Task: estimate the DFT (r2SCAN) result for rhombohedral Sc2In2Al3N7 (R3m) (-3% biaxial strain in the (0001) plane, other dimensions held).
Answer: calculated energy gap 1.04 eV

Q: What does DFT (PBE) give for trigonal Zr2InS3 (P-3m1) (at 1.5 GPa)?
A: The calculated energy gap is 0.00 eV.